DFT results

We ran HSEsol on Ag2CoSnS4 (I-4) (+1% (001) biaxial strain, out-of-plane dimension fixed) and found that its magnetic moment is 0.0 Bohr magnetons per atom.